r²SCAN+rVV10 predicts that F-covered Rh(100) at a coverage of 3.5 F atoms/nm², starting from the clean surface (surface area of 1.15 nm² per cell) (remark: from a provisional projection; its electronic state is in doubt) has a mean ICOHP per F–Rh bond, added F with 2 Rh neighbours of -2.20 eV and a mean BO(F–Rh) by ICOBI, added F bonded to 2 Rh of 0.25.